Calculated properties

AgLi<sub>3</sub>I<sub>4</sub> (I-42m) | LDA | formation energy: -1.22 eV atom⁻¹
Ti<sub>4</sub>SiC<sub>2</sub>Sb (P-6m2) | SevenNet-l3i5 (machine-learned potential) | formation energy: -0.81 eV atom⁻¹